## hexagonal Ti<sub>5</sub>Si<sub>3</sub> (10-10) on a monoclinic MgWO<sub>4</sub> (110) substrate
r2SCAN+rVV10 results
remark: this method failed a lab check: work of separation
work of separation W<sub>sep</sub>: 3.51 J m-2